Computed values

a regular Si-Si bond near the interface of SiO2 on Si(001) (model 2), 1.9 Å into the Si from interface 1, at a site bonded to 2 O + 2 Si | HISS (remark: one site in one model; shallow levels aren't counted) | equilibrium charge state for any Fermi level position in the Si gap 0.00 e
V_O near the interfaces of a HfO2/SiO2 bilayer on Si(001), 2.2 Å into the amorphous SiO2 from interface 1, the upper (001) face of Si against SiO2, at a site bonded to 2 Si | TASK (remark: one site in one model; shallow levels aren't counted) | equilibrium charge state for any Fermi level position in the Si gap 0.00 e
(001) silicon with a Si4O5N2 overlayer, Si dangling bond (backed by three Si, a centre of the Pb family) with added Cl near the interface, 0.9 Å into the Si from interface 1 | DFT-HSE06 (remark: one site in one model; shallow levels aren't counted; a lower structure may be missing) | equilibrium charge state for any Fermi level position in the Si gap 0.00 e
O vacancy with added 2 F near the interface of HfO2 on Si(001), 0.3 Å into the amorphous HfO2 from interface 1, the upper (001) face of Si against HfO2 | DFT-r2SCAN (remark: one site in one model; shallow levels aren't counted) | equilibrium charge state for any Fermi level position in the Si gap 0.00 e